HfO2 (space group P42/nmc)
functional: r2SCAN
minimum optical phonon frequency ω_min at the Γ point (imaginary modes negative): 59.35 cm⁻¹

strontium tungsten oxide SrWO4 (space group R-3m)
functional: PBEsol+U
minimum optical phonon frequency ω_min at the Γ point (imaginary modes negative): -192.6 cm⁻¹
average high-frequency dielectric constant: 7.218
polarization-averaged long-wavelength refractive index: 2.687
n_e − n_o: -0.539
measured: SrWO4 (scheelite, I41/a): refractive index = 1.9267 (single crystal, at 435.8 nm, in the basal plane, minimum deviation prism)

Ti3Pt (space group Pm-3n), +1% biaxial strain in the (111) plane
functional: r2SCAN
minimum optical phonon frequency ω_min at the Γ point (imaginary modes negative): 113.8 cm⁻¹

SiGeO4 (space group P1)
functional: r2SCAN
minimum optical phonon frequency ω_min at the Γ point (imaginary modes negative): 64.99 cm⁻¹

Al4As3BSb2 (space group R3m)
functional: PBEsol
minimum optical phonon frequency ω_min at the Γ point (imaginary modes negative): 37.60 cm⁻¹

LuMgOP (space group R-3m)
functional: MACE-MPA-0 (machine-learned potential)
minimum optical phonon frequency ω_min at the Γ point (imaginary modes negative): 77.73 cm⁻¹

Sc-Ag-Al compound ScAgAl (space group P-6m2)
functional: PBEsol
minimum optical phonon frequency ω_min at the Γ point (imaginary modes negative): 119.6 cm⁻¹
electronic mean free path at room temperature: 4.365 nm

Ni-In compound Ni3In (space group P63/mmc)
functional: PET-OMat-S (machine-learned potential)
minimum optical phonon frequency ω_min at the Γ point (imaginary modes negative): 79.31 cm⁻¹

rubidium gold sulfide RbAuS (space group P-6m2)
functional: MACE-MPA-0 (machine-learned potential)
minimum optical phonon frequency ω_min at the Γ point (imaginary modes negative): 60.74 cm⁻¹

Ta-W compound TaW4 (space group I4/mmm)
functional: PBEsol
minimum optical phonon frequency ω_min at the Γ point (imaginary modes negative): 106.8 cm⁻¹
ρ_ph(300 K) in the ab plane: 3.981 μΩ-cm
c-axis electron-phonon resistivity at room temperature: 4.539 μΩ-cm
electron-phonon mass enhancement parameter λ: 0.142
electronic mean free path at room temperature: 31.68 nm
measured: Ta0.2W0.8 (alloy, Im-3m): resistivity = 10.5 μΩ cm (polycrystal, powder metallurgy, read from smoothed curve)

OSeZn2 (space group P3m1), at p = 1 GPa
functional: r2SCAN
minimum optical phonon frequency ω_min at the Γ point (imaginary modes negative): 56.76 cm⁻¹

ordered Sb1.5P1.5AsAl (space group Imm2)
functional: r2SCAN
minimum optical phonon frequency ω_min at the Γ point (imaginary modes negative): -47.62 cm⁻¹

Ag2CuSbTe4 (space group I-42m)
functional: PET-OMat-S (machine-learned potential)
minimum optical phonon frequency ω_min at the Γ point (imaginary modes negative): 14.51 cm⁻¹

B1 PbS, biaxially strained by +2% in the (111) plane
functional: WC
minimum optical phonon frequency ω_min at the Γ point (imaginary modes negative): 72.22 cm⁻¹

HfSi2C3 (space group Imm2)
functional: SevenNet-0 (machine-learned potential)
minimum optical phonon frequency ω_min at the Γ point (imaginary modes negative): 145.4 cm⁻¹

Mg3ZnO4 (space group Cmmm), at 8 GPa
functional: PBEsol
minimum optical phonon frequency ω_min at the Γ point (imaginary modes negative): 175.0 cm⁻¹
directionally averaged lattice thermal conductivity κ_L at room temperature: 26.42 W/mK
direction-averaged lattice contribution to the thermal conductivity at room temperature with every element isotopically pure: 27.85 W/mK